First-principles data

At the mBEEF level, NiCu (space group Pmma) (remark: doubtful: it includes the strain energy of another functional's geometry) shows a formation energy of 0.09 eV atom⁻¹.
At the RPA@r2SCAN level, VPtAl2 (space group P4/mmm) shows a formation energy of -0.65 eV atom⁻¹.